Computed values

Task: estimate the GGA-PBEsol result for neutral Co_Nb (next to 12 Co and 4 Nb) in ordered Ta0.25Nb0.75Co2 [P3m1, #156] (36-atom supercell, referenced to the pure elements).
Answer: E_f 0.52 eV

Q: What does HSE give for La1 Mn1 N1 Si1 [P4/nmm, #129]?
A: The near-Fermi-level density of states (DOS, window half-width ≈ 0.4 eV) is 0.368 states/eV per atom, the electron spin polarization in an energy window around EF is -19.10 % and the highest spin moment of any atom is 3.467 μB.

Q: What does GGA-PBEsol give for Sb_Si in Cu2 Se2 Si1 Te2 Zn1 [C2, #5] (substituted fraction x = 1/4)?
A: The ΔE_sub is 1.03 eV.

Q: What does r²SCAN give for a sheet of SnGeSe2 [P21/c] (2 layers)?
A: The valence band maximum below the vacuum level is 4.82 eV.

Task: estimate the optPBE-vdW result for F_O (site 1 of 3) in Al4 Ca1 O8 Sr1 [Imm2, #44] (substituted fraction x = 1/24) (remark: doubtful: it includes the strain energy of another functional's geometry).
Answer: ΔE_sub 2.40 eV

Task: estimate the r²SCAN result for the (110) face of Pt2 Sr1 Zr1 [P4/mmm, #123] (9.6 Å thick layer).
Answer: mean NN distance 2.820 Å, distance between the top and bottom atomic planes of the slab 8.042 Å and smallest interatomic separation 2.675 Å

Q: What does HISS give for Ag_Ni in Co2 Ni1 W1 [P4/mmm, #123] (substituted fraction x = 1/8) (remark: doubtful: the average over energy may be far from the value at the Fermi level itself, and can even change the other way)?
A: The near-Fermi-level density of states (DOS, window half-width ≈ 0.4 eV) is 0.445 states/eV per atom.

Q: What does r2SCAN+SOC give for B2 Hf2 In1 [Cmmm, #65]?
A: The cell volume per atom is 14.8 Å3/atom.

Task: estimate the optPBE-vdW result for Ag1 Br3 Rb2 [Pnma, #62].
Answer: calculated largest energy gap near the Fermi level 2.661 eV and calculated highest occupied to lowest unoccupied eigenvalue gap 2.661 eV

Task: estimate the MACE-MPA-0 (machine-learned potential) result for Pb3 Se4 Zn1 [Pm-3m, #221].
Answer: cell volume per atom 27.7 Å3/atom

Task: estimate the HSE result for the (010) face of Cu5 Pd1 Zn6 [Cmmm, #65] (17.2 Å thick layer).
Answer: workfunction 4.33 eV

Task: estimate the HISS+SOC result for the (100) face of Au1 Mg1 Zn2 [I4/mmm, #139] (4.0 Å thick layer) (remark: doubtful).
Answer: workfunction 3.65 eV

Q: What does GAM give for the (11-20) face of Be1 S5 Zn4 [R3m, #160] (7.4 Å thick layer)?
A: The calculated minimum vertical band gap is 3.078 eV.

Task: estimate the rVV10 result for a neutral N interstitial in Mg3HfTi2N6 [C2/m] (48-atom cell).
Answer: net magnetic moment of the simulation cell (spin only) 1 μB and highest spin moment of any atom 0.283 μB

Task: estimate the GGA-PBEsol result for the (110) face of Fe1 Ga1 V1 [I4mm, #107] (18.1 Å thick layer).
Answer: near-Fermi-level density of states (DOS, window half-width ≈ 0.2 eV) 0.784 states/eV per atom

Task: estimate the r²SCAN result for C3 Cr1 Ta2 [P-3m1, #164].
Answer: a 3.132 Å and lattice constant c 14.85 Å

Q: What does MS0 give for Ca1 O6 Sr1 Zr2 [Pmn2_1, #31]?
A: The me* is 0.83 m_0.

Task: estimate the r²SCAN result for O substituting for P in Ni3P [P1] (1 in 8).
Answer: near-Fermi-level density of states (DOS, window half-width ≈ 0.4 eV) 0.694 states/eV per atom

Task: estimate the DFT-LDA result for Cu1 Pt2 [Cmcm, #63].
Answer: near-Fermi-level density of states (DOS, window half-width ≈ 0.2 eV) 0.987 states/eV per atom

Task: estimate the r²SCAN result for P_Ge (site 4 of 8) in ordered Sn0.1875Si0.3125Ge0.5 [R3m, #160] (doped with 4.17% phosphorus).
Answer: a 4.076 Å, lattice constant c 79.68 Å, mean dopant-site bond length (CN = 4) 2.397 Å and change in cell volume per atom -0.375 %

Q: What does PET-OMat-S (machine-learned potential) give for Al6 Co2 Ni1 Rh3 [Immm, #71]?
A: The cell volume per atom is 12.7 Å3/atom.

Q: What does GGA-PBEsol give for Ba substituting for Rb in Rb2PdH6 [Fm-3m] (1 in 8)?
A: The calculated largest energy gap near the Fermi level is 3.127 eV and the calculated highest occupied to lowest unoccupied eigenvalue gap is 0.000 eV.

Q: What does r²SCAN give for the (110) face of Ag2 Al2 Y1 [P4/nmm, #129] (6.4 Å thick layer)?
A: The surface energy σ is 1.35 J/m2.

Q: What does optPBE-vdW give for the (110) surface of RuB [I41md] (5.0 Å film)?
A: The near-Fermi-level density of states (DOS, window half-width ≈ 0.2 eV) is 0.832 states/eV per atom.

Q: What does HSE give for Pb_Ru in Al3 Ru2 [I4/mmm, #139] (substituted fraction x = 1/18)?
A: The near-Fermi-level density of states (DOS, window half-width ≈ 0.4 eV) is 0.174 states/eV per atom.

Task: estimate the GGA-PBEsol result for a neutral Fe vacancy (site 1 of 2) in Fe3Co8Ga5 [R-3m] (48-atom cell).
Answer: near-Fermi-level density of states (DOS, window half-width ≈ 0.4 eV) 0.610 states/eV per atom, electron spin polarization in an energy window around EF -5.14 %, net magnetic moment of the simulation cell (spin only) 38.36 μB and highest spin moment of any atom 2.735 μB

Q: What does r²SCAN give for F6 Hg1 K2 Li1 [Fm-3m, #225]?
A: The calculated band gap is 0.00 eV.

Q: What does GGA-PBEsol give for the (100) face of Ba1 Ga2 Ge1 In1 [C2, #5] (7.2 Å thick layer)?
A: The surface energy σ is 0.55 J/m2.

Task: estimate the DFT-LDA result for the (100) surface of ZnAl [P4/nmm] (4.2 Å film) (remark: doubtful: it includes the strain energy of another functional's geometry).
Answer: surface energy σ 1.18 J/m2

Task: estimate the HISS result for the (110) face of Au2 La1 Ni1 [Cmcm, #63] (11.5 Å thick layer).
Answer: calculated band gap 0.00 eV

Q: What does PET-OMat-S (machine-learned potential) give for Bi_Ti (6-fold site) in Li1 O6 Sc1 Ti2 [R3, #146] (substituted fraction x = 1/8)?
A: The ΔE_sub is 6.96 eV.

Q: What does MS0 give for Al6 Co1 Ru5 [P4/mmm, #123]?
A: The near-Fermi-level density of states (DOS, window half-width ≈ 0.4 eV) is 0.671 states/eV per atom.